{"compound": "near-interfacial V_O in an amorphous HfO2/InGaZn4O7 bilayer, both layers amorphous", "system": "d = 4.0 Å from interface 2 into a-InGaZn4O7, first shell 1 Ga / 2 Zn", "method": "HSE06", "remark": "one site in one model", "total spin moment in charge state +2 [μ_B]": 0.00, "nearest Zn–Zn spacing across the vacancy for q = +2 [Å]": 3.73}
{"compound": "O vacancy with added 2 H near the interface of SiO2 on the polar faces of 4H-SiC", "system": "depth 0.9 Å from interface 1 into amorphous SiO2, 4H-SiC Si face (0001)", "method": "HSE06", "remark": "one site in one model; the passivant doesn't stay bonded at the defect", "total spin moment in charge state +4 [μ_B]": 0.00}